First-principles data

r2SCAN+D3(BJ) run on GeP (space group R-3m), sheet, 3 layers finished: average nearest-neighbor distance = 2.336 Å, geometric thickness (center to center of the outermost atoms) = 19.89 Å, average interlayer spacing = 7.678 Å
GGA-PBEsol run on EuIr2Si2 (space group I4/mmm), (100) surface, 4.1 Å film finished: average nearest-neighbor distance = 2.459 Å, film thickness measured between the outermost atomic centers = 2.228 Å, separation of the closest pair of atoms = 2.318 Å
r2SCAN meta-GGA run on CaLaNi4Ge2 (space group P-6m2), (11-20) surface, 4.1 Å film finished: average nearest-neighbor distance = 2.453 Å, film thickness measured between the outermost atomic centers = 2.119 Å, separation of the closest pair of atoms = 2.311 Å
GGA-PBEsol run on GeTe, (100)-cut slab, about 12 Å thick, with Sn for the outermost Ge finished: average nearest-neighbor distance = 2.894 Å, geometric thickness (center to center of the outermost atoms) = 9.076 Å, substituent–host NN distance in the slab = 2.921 Å
r2SCAN meta-GGA run on La2Pt6Zn (space group P-3m1), (0001) surface, 12.1 Å film finished: average nearest-neighbor distance = 2.644 Å, film thickness measured between the outermost atomic centers = 9.912 Å, separation of the closest pair of atoms = 2.534 Å
r2SCAN meta-GGA run on Nb2Si (space group I4/mcm), (100) surface, 6.1 Å film finished: average nearest-neighbor distance = 2.549 Å, film thickness measured between the outermost atomic centers = 4.604 Å, separation of the closest pair of atoms = 2.546 Å
r2SCAN meta-GGA run on Fe2Co2Ni(11-20) (space group R3m, No. 160), 6.2 Å film finished: average nearest-neighbor distance = 2.350 Å, film thickness measured between the outermost atomic centers = 5.291 Å, separation of the closest pair of atoms = 2.269 Å
r2SCAN meta-GGA run on Rb2RuI6(111) (space group Fm-3m, No. 225), 12.7 Å film finished: average nearest-neighbor distance = 2.973 Å, film thickness measured between the outermost atomic centers = 9.728 Å, separation of the closest pair of atoms = 2.702 Å
r2SCAN meta-GGA run on Pb2CdSeTe2(100) (space group Imm2, No. 44), 8.7 Å film finished: average nearest-neighbor distance = 2.812 Å, film thickness measured between the outermost atomic centers = 7.499 Å, separation of the closest pair of atoms = 2.594 Å
GGA-PBEsol run on KLiS, (100)-cut slab, about 13 Å thick, with Cs for the outermost K finished: average nearest-neighbor distance = 2.650 Å, geometric thickness (center to center of the outermost atoms) = 11.65 Å, substituent–host NN distance in the slab = 3.320 Å
HSE06 hybrid DFT run on CuZnGaSe3 (space group Cm), (010) surface, 7.9 Å film finished: average nearest-neighbor distance = 2.381 Å, film thickness measured between the outermost atomic centers = 6.575 Å, separation of the closest pair of atoms = 2.333 Å
r2SCAN meta-GGA run on VRu3(0001) (space group P63/mmc, No. 194), 8.4 Å film finished: average nearest-neighbor distance = 2.449 Å, film thickness measured between the outermost atomic centers = 6.274 Å, separation of the closest pair of atoms = 2.437 Å
r2SCAN meta-GGA run on Mg2ScCu(100) (space group I4/mmm, No. 139), 8.9 Å film finished: average nearest-neighbor distance = 2.747 Å, film thickness measured between the outermost atomic centers = 6.717 Å, separation of the closest pair of atoms = 2.591 Å
r2SCAN meta-GGA run on Rh3Al(100) (space group I4/mmm, No. 139), 7.6 Å film finished: average nearest-neighbor distance = 2.603 Å, film thickness measured between the outermost atomic centers = 5.633 Å, separation of the closest pair of atoms = 2.582 Å
r2SCAN meta-GGA run on V2MnRu3 (space group P4/mmm), (101) surface, 11.3 Å film (remark: not the ground state) finished: average nearest-neighbor distance = 2.508 Å, film thickness measured between the outermost atomic centers = 10.31 Å, separation of the closest pair of atoms = 2.302 Å
r2SCAN meta-GGA run on BaMgPdAl(11-20) (space group R3m, No. 160), 4.5 Å film finished: average nearest-neighbor distance = 2.715 Å, film thickness measured between the outermost atomic centers = 2.442 Å, separation of the closest pair of atoms = 2.405 Å